Crystal; Case; Method; Remark; Result
gaseous AsCl2(NiPr2); -; PBE0-D3(BJ); -; "coordination bond length As-Cl, central atom to ligand 2.213 Å; coordination bond length As-N, central atom to ligand 1.787 Å; intrinsic atomic orbital charge on the central As 0.84 e; atoms-in-molecules (AIM) charge of the central As atom 1.43 e"
gaseous AsCl2⁻; singlet, anion of: arsenic dichloride; ωB97X-D3(BJ); a ground state's spin is unsure; "center-to-ligand As-Cl separation 2.267 Å; θ(Cl–As–Cl) 98 °"
gaseous AsCl2(NHMe)⁺; doublet, cation of: dichloro(methylamino)arsine; ωB97X-D3(BJ); the ion is at best metastable; "center-to-ligand As-Cl separation 2.120 Å; As–N interatomic distance 1.943 Å; θ(Cl–As–Cl) 102 °; smallest angle between As–Cl and As–N bonds at the same As atom 93 °; largest Cl–As–N bond angle 95 °"
gaseous AsCl2(OEt); -; PBE0-D3(BJ); -; "coordination bond length As-Cl, central atom to ligand 2.194 Å; coordination bond length As-O, central atom to ligand 1.741 Å; intrinsic atomic orbital charge on the central As 0.98 e; atoms-in-molecules (AIM) charge of the central As atom 1.55 e"